formula  system  method  remark  result
pyrite-type nickel diarsenide  cell and coordinates from the r²SCAN meta-GGA  r2SCAN with spin–orbit coupling + Boltzmann transport with a constant relaxation time  the same calculation in r2SCAN missed its lab check on Hall coefficients for a constant mean free path  ordinary RH (295 K, B → 0) 18.8 ×10⁻¹⁰ m³/C
a 3-atom Mo cluster on bare monoclinic HfO2(-111)  lowest form found, unreacted with the surface  r2SCAN+rVV10  this method missed its lab check; a much lower form may have been missed; rests on an intact structure that is metastable against reacting with the surface; the flat form isn't level  binding energy per atom relative to isolated adatoms (positive = bound) 1.91 eV; single-atom removal energy, referenced to an isolated adatom on the surface 2.76 eV
amorphous In-Ga-Zn-O (In:Ga:Zn = 4:2:3)  O atom (bonded to 2 Ga and 1 Zn; 2.84 Å from the defect) at interstitial H (charge +1; as a hydroxyl; nearest metals Zn at 2.4 Å, In at 2.5 Å, Zn at 2.6 Å, In at 2.7 Å and Ga at 3.0 Å)  HSE06 on r2SCAN geometries  such values missed their lab check; a learned potential made the glass  ¹⁷O NMR quadrupolar coupling parameter C_Q 5.54 MHz
substitutional Ti on the Ru site in amorphous Ru37Ta37N26  averaged over sites  PBEsol on r2SCAN geometries  not checked against measurements; a learned potential made the glass; only 1 site gave a value; sites were chosen for an easy hop of the host's atom  migration barrier into a neighboring Ru vacancy 0.63 eV
monoclinic arsenic selenide  point defect Cl_Se, 4e site, 2-fold As coordination, ⟨d⟩ = 2.41 Å  HSE  this method missed its lab check  (+/0) level relative to the valence band maximum 1.08 eV; (+/0) level's depth below the conduction band minimum 0.98 eV; (0/−) level relative to the valence band maximum 1.66 eV; (0/−) level's depth below the conduction band minimum 0.40 eV
F in place of one Si atom 1.5 Å below the Si-terminated CoSi2(111) surface  -  r2SCAN+rVV10 on rescaled rev-vdW-DF2 geometries  the same calculation in rev-vdW-DF2 missed its lab check on pure metals; the thin clean slab is slightly more stable with its upper planes slid; metastable, as the impurity lies over 1 eV lower away from the site  E_f(F_Si) vs. HF(g) − 0.5 H2(g) and solid Si 3.28 eV; solute segregation energy (zero at the corresponding site 6.1 Å deep, negative where this site is more stable) 0.15 eV
protolysis reaction NbF5(g) + HN(CH3)2(g) → Nb(N(CH3)2)F4(g) + HF(g)  -  ωB97M-V//ωB97X-D3(BJ)  this method missed its lab check on transition metals' reaction enthalpies  molar reaction enthalpy ΔrH at T = 298 K 42.7 kJ mol⁻¹; reaction Gibbs free energy (T = 100 °C, p = 1 bar) 46.1 kJ mol⁻¹; reaction Gibbs free energy (T = 200 °C, p = 1 bar) 47.3 kJ mol⁻¹; reaction Gibbs free energy (T = 300 °C, p = 1 bar) 48.4 kJ mol⁻¹; reaction Gibbs free energy (T = 400 °C, p = 1 bar) 49.4 kJ mol⁻¹
am-InGaZnO4  O atom (bonded to 2 In and 1 Ga; 1.70 Å from the defect) at interstitial H (charge -1; as a hydroxyl; nearest metals Zn at 2.5 Å, Zn at 2.6 Å, In at 2.6 Å, In at 2.8 Å and Ga at 2.9 Å)  r²SCAN  not checked against measurements; a learned potential made the glass; metals trap two of the electrons, and in HSE06 such forms are almost never as stable as charge +1; includes a lasting rearrangement of the glass; without the cell's charged background, about 0.2 eV higher per unit of positive charge; with the core hole its sign may differ  O 1s binding energy shift without final-state effects, relative to the O average in the defect-free film -0.24 eV; initial-state chemical shift of the O 1s XPS binding energy from the same atom's defect-free value 0.03 eV
otherwise bare Si(001)-2×1 with one C atom in the nearest like top site that isn't bonded to the site  reaction GeH3* → GeH2* + H* (decomposition of an adsorbed fragment; the group's H moves to a surface Si atom that is three or more bonds from its site, and its Ge atom bonds to a surface Si atom that is bonded to its site) at the two atoms of one dimer (Si-GeH3 and Si-H), in-plane supercell area 2.36 nm²  RPBE//r2SCAN+rVV10  r2SCAN+rVV10 missed its lab check on barriers; a bare dimer is flat rather than buckled in some state; a higher saddle may lie on the way; a spin crossing wasn't calculated; a structure isn't fully relaxed  Ea 0.97 eV; barrier for the reverse reaction 0.53 eV
reaction AlH2(Cp)* → AlH(Cp)* + H* on Al/Co-terminated CoAl(110)  -  rev-vdW-DF2  this method missed its lab check  reaction barrier measured from the adsorbed reactant 0.04 eV; Ea,app (from the gas-phase reactant) -3.85 eV
conversion of adsorbed MoOCl4 and adsorbed aluminum into adsorbed MoOCl3 and adsorbed AlCl on Mo(110)  -  harmonic transition-state theory on RPBE//rev-vdW-DF2  the barrier may be too low, as DFT didn't follow the whole path; no saddle was found on the path  common logarithm of the rate constant of the forward reaction in s⁻¹ per site, at 200 °C and unit coverages 11.3; common logarithm of the rate constant of the forward reaction in s⁻¹ per site, at 300 °C and unit coverages 11.7; common logarithm of the rate constant of the forward reaction in s⁻¹ per site, at 400 °C and unit coverages 12.0; 300 °C reverse rate constant per site at unit coverages, log10(k/s⁻¹) 2.8
clean Si(100)-p(2×2) with buckled dimers  Ge2H6 adsorbed, 1.18 nm² slab cell, gas phase at 10 Pa  transition-state theory on r2SCAN+rVV10  -  log10(θ) at adsorption-desorption equilibrium for the intact molecule, 250 °C, reactions ignored -5.8
amorphous In-Ga-Zn-O (In:Ga:Zn = 1:3:6)  In atom (with a share of the trapped electrons; neighbours O at 2.13, 2.14, 2.17 and 2.52 Å; nearest metal Ga at 2.73 Å; 2.66 Å from the defect) at interstitial H (charge -1; as a hydroxyl; nearest metals Ga at 2.4 Å, Zn at 2.6 Å, In at 2.7 Å, In at 2.7 Å and Zn at 3.0 Å)  HSE06 on r2SCAN geometries  such values missed their lab check, which had only other elements; a learned potential made the glass; metals trap two of the electrons, and in HSE06 such forms are almost never as stable as charge +1  quadrupole coupling constant C_Q of ¹¹⁵In 349 MHz; electric field gradient asymmetry parameter 0.38
AlH(CH3)(a) → Al(CH3)(a) + H(a) on the Al-terminated (110) face of Al3Ta  -  RPBE//rev-vdW-DF2  this method puts whole depositions too far uphill  ΔE_rxn (species adsorbed separately) 0.64 eV
gas-phase MoH(CO)5 fragmentation yielding MoH(CO)4 and CO  -  r2SCAN-D4//ωB97X-D3(BJ)  not checked against measurements  dissociation energy at 0 K 1.55 eV
gas-phase reaction CoCp(vtms)(CO) → CoCp(CO) + SiMe3(vinyl)  vtms: vinyltrimethylsilane  a collision-limit estimate on ωB97M-V//PBE0-D3(BJ)  not checked against measurements; unsure, as CCSD(T) disagrees; at the collision or kT/h limit  log10 of an upper bound on the high-pressure rate constant in s⁻¹ at 400 °C 13.1
wurtzite gallium(III) nitride  F_N-F_N pair, charge +2, atom: F with 3 Ga at 2.03 to 2.11 Å, 1 N at 2.51 Å and 1 F at 2.53 Å, part of the defect  HSE06 ΔSCF on r2SCAN geometries  such values missed their lab check, which had only other elements  F 1s core-level shift with respect to F_N in the +2 charge state -0.99 eV
(010)-oriented freestanding β-Ga2O3 (C2/m) film 10 cation layers thick  Miller indices referred to a 12.2 × 3.0 × 5.8 Å cell, 4 H2O adsorbed per 69 Å² surface cell on each side  r2SCAN+rVV10  not checked against measurements; sensitive to the arrangement of H  abs. face-to-face vacuum-level offset 0.00 eV
gaseous MoO2(NH2)2  name: diamidodioxomolybdenum  binary-encounter-Bethe (BEB) theory on Hartree-Fock orbitals with an ωB97M-V threshold  not checked against measurements; Hartree-Fock's electronic state may differ from DFT's  kiz (Maxwellian, Te = 2 eV) 1.6e-16 m³/s; kiz (Maxwellian, Te = 3 eV) 1.5e-15 m³/s; kiz (Maxwellian, Te = 5 eV) 1.1e-14 m³/s; kiz (Maxwellian, Te = 10 eV) 6.5e-14 m³/s
substitutional V on the W site in amorphous WN  averaged over sites  PBEsol on r2SCAN geometries  not checked against measurements; a learned potential made the glass; sites were chosen for an easy hop of the host's atom  binding energy to a neighboring W vacancy (positive = attractive) -0.22 eV; migration barrier into a neighboring W vacancy 0.73 eV; vacancy-hop activation energy relative to W self-diffusion (migration barrier difference minus binding energy) -0.24 eV
Si-substituted ZnO (P63mc, Zn-site dopant fraction 2.78%, dopant concentration 1.2×10²¹ cm⁻³)  periodic neutral impurities, r2SCAN lattice of the undoped host, spin-orbit coupling neglected  LAK on r2SCAN geometries  not checked against measurements  calculated intrinsic band gap of the host material 1.465 eV
a-Ga-Zn-O (cation ratio Ga:Zn = 2:1)  O atom (neighbours Ga at 1.87 Å (which has 4 O), Zn at 2.00 Å (4 O), Ga at 2.03 Å (5 O), Zn at 2.04 Å (6 O); 2.36 Å from the defect) at interstitial H (charge 0; as H on metal; nearest metals Zn at 1.7 Å, Ga at 1.9 Å, Ga at 2.6 Å, Zn at 2.8 Å and Ga at 3.4 Å)  LAK on r2SCAN geometries  a learned potential made the glass; the structure isn't a minimum in HSE06; this form is never the stable one in HSE06  site-projected s spin magnetisation (PAW sphere) 0.005 electrons; p-orbital spin population in the atom's PAW sphere 0.101 electrons
ferroelectric lithium tantalate  point defect Ti_Li  HSE  less sure for a partly filled d or f shell; the host's gap is unsure; this method missed its lab check  (3+/2+) level relative to the valence band maximum 3.71 eV; (3+/2+) level's depth below the conduction band minimum 1.78 eV; (2+/+) level relative to the valence band maximum 4.74 eV; (2+/+) level's depth below the conduction band minimum 0.75 eV
interstitial O in non-crystalline Ga-Zn oxide of metal ratio Ga:Zn = 5:1  at a site where it relaxes in charge state 0 to a peroxide ion, with O–Ga bonds of 2.06 and 2.07 Å on one O and 1.93 and 2.06 Å on the other  HSE06 (relaxed in HSE06)  a learned potential made the glass; not checked against measurements, and a related check on crystals missed; one site in one model  effective electron correlation energy (U) -1.18 eV